| formula | space group | system | functional | result | lab value |
|---|---|---|---|---|---|
| SnPt4S3Se7 | P3m1 | -0.75% (0001) biaxial strain | HSE06+D3 | calculated smallest direct gap 1.241 eV; energy relative to the unstrained cell 1.410 meV/atom; mean in-plane stress, positive in tension -1.418 GPa | - |
| Ga2Al5Sb7 | R3m | -1% (0001) biaxial strain | hybrid DFT (HSE06) | calculated smallest direct gap 1.422 eV | - |
| Mg2CdZn2S5 | I-4m2 | - | B3PW91 | calculated smallest direct gap 3.777 eV | - |
| C4H6 | C2/m | -0.75% biaxial strain in the (001) plane | HSE06+D3(BJ) | calculated smallest direct gap 6.271 eV | - |
| Cd3GeO4 | P1 | fixed Hg3GeO4 cell | DFT (PBEsol) | calculated smallest direct gap 1.736 eV | - |
| Cu4CdHgSn2Te8 | Amm2 | under 8 GPa pressure | SCAN0 | calculated smallest direct gap 1.290 eV | - |
| ilmenite-type LiNbO3 | R-3 | uniaxial strain ε = +2.25% along [1-100] | RS-DDH | calculated smallest direct gap 6.092 eV | unstrained LiNbO3 (R3c): smallest direct gap 3.9 eV (single crystal, 298 K, direct transition) |
| Li2Ba2SbBi | P-6m2 | - | PBE0 | calculated smallest direct gap 1.938 eV | - |
| RbBaCl3 | R-3 | - | mBEEF | calculated smallest direct gap 5.873 eV | - |
| CsCdCl2Br | P4/mmm | - | GW (G0W0 from HSE06) | calculated smallest direct gap 4.362 eV | - |
| NaCdF3 | R3c | +2% uniaxial strain along [11-20] | DFT (r2SCAN) | calculated smallest direct gap 4.173 eV | - |
| ScAgV2O7 | C2 | -2.4% uniaxial strain along [100] | hybrid DFT (HSE06) | calculated smallest direct gap 3.599 eV; energy relative to the unstrained cell 2.623 meV/atom; uniaxial stress, positive in tension -2.369 GPa | - |